First-principles data

Task: estimate the PBE0-D3(BJ) result for the gas-phase reaction PH3 + H2O → PH2(OH) + H2.
Answer: imaginary frequency of the transition state (absolute value) 1311 cm^-1, internuclear distance of the partially broken O-H bond in the activated complex 1.107 angstrom, internuclear distance of the partially broken P-H bond in the activated complex 1.791 angstrom, forming H-H bond length in the transition state 1.168 angstrom and P···O separation in the TS structure for the nascent bond 1.913 angstrom